DFT results

delafossite YCuO$_{2}$ [R-3m]; HSE06; computed largest gap near E$_{F}$: 3.916 eV; computed E$_{gap}$ (HOMO-LUMO): 3.916 eV [lab value: YCuO2 (phase not stated): optical gap = 3.5 eV]
monoclinic BeTlCl$_{3}$ [C2/m], (1 1 0) surface plane, 13.5 Å thick; r2SCAN; IP: 7.22 eV
monoclinic AlInSe$_{5}$ [Cc]; PET-MAD-S 1.6+D3(BJ) (machine-learned potential); E$_{f}$: -0.57 eV/atom
orthorhombic GdPd$_{2}$GaSi$_{2}$ [Cmmm]; PET-OMat-S (machine-learned potential); E$_{f}$: -0.66 eV/atom
tetragonal CrFePd$_{2}$Pt$_{4}$ [P4/mmm]; MACE-MPA-0 (machine-learned potential); bulk modulus K: 216 GPa
tetragonal Nb$_{8}$Au [I4/mmm], (1 0 0) surface plane, 9.7 Å thick; SOGGA; E$_{vac}$ − E$_{F}$: 3.82 eV
tetragonal Ti$_{3}$Au$_{4}$Al [I4/mmm], (1 0 0) surface plane, 8.8 Å thick; PBEsol; average DOS within approximately ±0.2 eV of the Fermi level: 0.919 states/eV per atom; electron spin polarization in an energy window around E$_{F}$: 9.32 %; maximum spin magnetic moment on a single atom: 0.957 μB
tetragonal FeIr$_{2}$Ni [I-4m2], (1 0 0) surface plane, 3.6 Å thick; r2SCAN (remark: doubtful: it includes the strain energy of another functional's geometry); E$_{surf}$: 2.52 J/m2
monoclinic Cd$_{4}$ZnSTe$_{4}$ [Cm], substitutional As on the Te site ($\mathrm{As_{Te}}$) (site 2 of 4), substitution level 1/12; r2SCAN; substitutional energy: 1.59 eV
MgScNi [P4/mmm], (101) surface, 9.1 Å film; r2SCAN; E$_{surf}$: 1.51 J/m2
rhombohedral TaMo$_{6}$ [R-3], (11-20) surface plane, 17.6 Å thick; HSE12 (remark: doubtful: it includes the strain energy of another functional's geometry); E$_{surf}$: 3.63 J/m2
cubic NbCo$_{4}$Ni [F-43m]; PBEsol+DMFT; largest persistent d-electron local moment in the paramagnet: 0.507 μB; instantaneous d-shell moment (maximum over sites): 1.756 μB
tetragonal NiAg$_{2}$Cu$_{4}$ [I4mm], (1 0 0) surface plane, 4.1 Å thick; LDA (remark: doubtful); average DOS within approximately ±0.2 eV of the Fermi level: 0.608 states/eV per atom; electron spin polarization in an energy window around E$_{F}$: -38.63 %
orthorhombic Nb$_{3}$CN$_{2}$ [Cmc2$_{1}$], neutral Nb monovacancy ($\mathrm{V_{Nb}}$) (next to 1 C and 5 N), periodic cell with 24 atoms; vdW-DF-cx; average DOS within approximately ±0.4 eV of the Fermi level: 0.352 states/eV per atom
cubic MgHfRhGa [F-43m], substitutional Zn on the Ga site ($\mathrm{Zn_{Ga}}$), substitution level 1/8; HSE06; substitutional energy: 0.35 eV
BSi2As [I-42d]; TASK; effective mass of electrons: 0.28 mₑ
Ta2NbVN4 [Pmm2]; PBEsol+DMFT; largest persistent d-electron local moment in the paramagnet: 0.036 μB; instantaneous d-shell moment (maximum over sites): 1.681 μB
orthorhombic Sc$_{5}$In$_{2}$AlN$_{8}$ [C222], neutral Sc monovacancy ($\mathrm{V_{Sc}}$) (site 4 of 4), 48-site supercell, all Δμ = 0 relative to the elemental phases; LDA (remark: doubtful: it includes the strain energy of another functional's geometry); defect formation energy: 9.42 eV
MoPt5Cu4 [P4/mmm], (101) surface, 10.9 Å film; PBEsol; average DOS within approximately ±0.2 eV of the Fermi level: 0.805 states/eV per atom
tetragonal La$_{2}$Ni$_{4}$GaSi$_{3}$ [P-4m2], neutral Si monovacancy ($\mathrm{V_{Si}}$) (4-fold site), 30-site supercell, all Δμ = 0 relative to the elemental phases; OFR2 (remark: doubtful: it includes the strain energy of another functional's geometry); defect formation energy: 2.63 eV
Ba4IrCuZn2 [P-6m2], (11-20) surface, 8.9 Å film; HSEsol (remark: doubtful: it includes the strain energy of another functional's geometry); E$_{surf}$: 0.54 J/m2
trigonal Ag$_{5}$Cu$_{4}$ [P-3m1]; EAM (force field); elastic constant C$_{44}$: 31.39 GPa; ν$_{VRH}$: 0.357; polycrystalline longitudinal sound velocity: 4.343 km/s; v$_{t}$ (polycrystal): 2.046 km/s; Debye temperature Θ$_{D}$ from the average sound velocity: 278.8 K
Mo$_{2}$S$_{2}$SeTe, isolated sheet; rev-vdW-DF2 (remark: doubtful); IP: 5.32 eV
L21 TiCo$_{2}$Al, substitutional Cd on the Al site ($\mathrm{Cd_{Al}}$), substitution level 1/8; r2SCAN; average DOS within approximately ±0.4 eV of the Fermi level: 0.404 states/eV per atom; electron spin polarization in an energy window around E$_{F}$: 65.49 %; cell spin magnetic moment: 7.009 μB; maximum spin magnetic moment on a single atom: 0.815 μB